Computed values

When Ga hopping between interstitial positions in IrSi (iridium monosilicide) [Pnma, no. 62] (b is the shortest and c the longest lattice vector) is calculated with RPBE on r2SCAN geometries (remark: not checked against measurements), the diffusion barrier along [010] is 0.54 eV, the in-plane migration barrier, (100) plane is 1.09 eV, the 3D migration barrier is 1.34 eV, the solution energy at the highest saddle point, relative to bulk Ga is 2.48 eV, the true interstitial energy above the ground-state configuration on a host lattice site is 0.35 eV and the interstitial migration energy E_m along a path that never takes a substitutional site is 1.36 eV.